First-principles data

[DFT-PBEsol] Ni₅Pt₂Fe (Cmmm), neutral Pt(Ni) center (site 1 of 3), calculated in a cell of 32 atoms: average DOS within approximately ±0.4 eV of the Fermi level = 1.254 states/eV per atom, spin polarisation near the Fermi level = -36.94 %, total spin moment ms of the cell = 25.98 Bohr magnetons, maximum atom-resolved spin moment = 2.910 Bohr magnetons
[AM05] Al₃Pd (Pnma): average DOS within approximately ±0.4 eV of the Fermi level = 0.283 states/eV per atom
[rev-vdW-DF2] HfSbSe₄ (C2/m), neutral Sb(Hf) center, calculated in a cell of 36 atoms: average DOS within approximately ±0.4 eV of the Fermi level = 0.358 states/eV per atom
[HSE12] MoTa₂Zr₂C₅ (Imm2), B(C) center (site 2 of 5), substitution level 1/15: average DOS within approximately ±0.4 eV of the Fermi level = 0.189 states/eV per atom
[LDA (VWN)] PdNi₂Si₄ (Cm): average DOS within approximately ±0.4 eV of the Fermi level = 0.347 states/eV per atom
[DFT-HSE06] Ni₆PdCo₃ (P2₁/m): average DOS within approximately ±0.4 eV of the Fermi level = 0.350 states/eV per atom, spin polarisation near the Fermi level = -37.67 %, maximum atom-resolved spin moment = 2.170 Bohr magnetons
[HSE06+D3(BJ)] 6R-TaSe₂ (R3m), Au(Ta) center (site 1 of 2), substitution level 1/8: average DOS within approximately ±0.4 eV of the Fermi level = 0.412 states/eV per atom
[HSE12s] Hf₅ScC₆ (C2/m): average DOS within approximately ±0.4 eV of the Fermi level = 0.195 states/eV per atom
[DFT-PBEsol] Ta (Im3̄m): average DOS within approximately ±0.4 eV of the Fermi level = 1.276 states/eV per atom
[DFT-PBEsol] RuZr₂Ge₂ (P4/mbm), neutral Hᵢ center, calculated in a cell of 30 atoms: average DOS within approximately ±0.4 eV of the Fermi level = 0.411 states/eV per atom
[r²SCAN+SOC] NbHf₄C₂N₃ (I4mm): average DOS within approximately ±0.4 eV of the Fermi level = 0.285 states/eV per atom
[TPSS] Al₃Zr₅N (P6₃/mcm), S(N) center, substitution level 1/4: average DOS within approximately ±0.4 eV of the Fermi level = 0.728 states/eV per atom
[r²SCAN+SOC] Cu₄BaP₂ (C2/m): average DOS within approximately ±0.4 eV of the Fermi level = 0.341 states/eV per atom
[DFT-r2SCAN] MgSc4Ag5 (P4/mmm), neutral Ag vacancy (site 3 of 3), 40-atom cell: average DOS within approximately ±0.4 eV of the Fermi level = 0.776 states/eV per atom
[rev-vdW-DF2] TaN (P-62m): average DOS within approximately ±0.4 eV of the Fermi level = 0.112 states/eV per atom
[HSE03] Ca2Pd2Cu (C2/m): average DOS within approximately ±0.4 eV of the Fermi level = 0.296 states/eV per atom